Calculations on silver on the titanium site (AgTi) in rhombohedral barium titanate with DD-RSH-CAM yield a 0–0 transition energy for electron capture starting from charge state -2 of 2.90 eV, a relaxation energy for electron capture in charge state -2 of 1.14 eV, an average phonon energy for electron capture in charge state -2 of 80 meV, a lower limit on the Huang–Rhys factor for electron capture by a center of charge -2 of 14.2, a classical NMP barrier (e⁻ capture, initial charge state -2) of 0.68 eV and a PL peak position for radiative electron capture by the -2 charge state of 1.76 eV.
Calculations on Ge on Zn's site in Zn4SeS3 in P-43m (an ordered alloy) with r2SCAN with HSE06 band edges (remark: a charge may not be stable) yield a 0–0 transition energy for electron capture starting from charge state +1 of 1.61 eV, a relaxation energy for electron capture in charge state +1 of 0.55 eV, an average phonon energy for electron capture in charge state +1 of 32 meV, a lower limit on the Huang–Rhys factor for electron capture by a center of charge +1 of 17.2, a classical NMP barrier (e⁻ capture, initial charge state +1) of 0.50 eV and a full width at half maximum of the emission band at 300 K for electron capture at charge +1 of 0.42 eV.
With DD-RSH-CAM, we obtain for platinum on the aluminum site (PtAl) in monoclinic ordered Sc0.125Al0.875N in Cm, monoclinic (an ordered alloy, on the 2a site with 4 N neighbours at a mean 1.91 Å) a ZPL energy for hole capture by the -1 charge state of 3.09 eV, a relaxation energy for hole capture in charge state -1 of 0.97 eV, an average phonon energy for hole capture in charge state -1 of 50 meV, a classical barrier for nonradiative hole capture in charge state -1 of 1.15 eV, a peak emission energy Eem for hole capture at charge -1 (if radiative) of 2.11 eV and a spectral width of the emission at T = 300 K (h⁺ capture, initial q = -1) of 0.60 eV.